Calculated properties

With DFT-r2SCAN, we obtain for monoclinic Nb₈Ni₃Ru (C2/m, monoclinic) (remark: without LO-TO splitting) a highest Γ-point phonon frequency of 261 cm⁻¹.

With DFT-HSE06, we obtain for RbGaC2O6 (R-3) (remark: without LO-TO splitting) a highest Γ-point phonon frequency of 1461 cm⁻¹.

Calculations on rhombohedral ordered Rb₀.₈K₀.₂H (R-3m, rhombohedral) (-1% biaxial strain in the (0001) plane) with DFT-r2SCAN yield a lowest optical phonon frequency at Γ (imaginary shown as negative) of 34.28 cm⁻¹, a ⟨ε∞⟩ of 2.643, a mean long-wavelength refractive index of 1.626 and a birefringence n∥ − n⊥ relative to the optic axis of 0.002.

With DFT-r2SCAN, we obtain for triclinic CdCu₂GeS₃Se (P1, triclinic) a reciprocal of the direction-averaged inverse hole effective mass of 0.333 m₀, a maximum zone-centre phonon frequency ω_max of the modelled cell of 346.8 cm⁻¹ and an alloy formation enthalpy from the I-4 parent compounds Cu₂CdGeSe₄ and Cu₂CdGeS₄ of 3.613 meV/atom.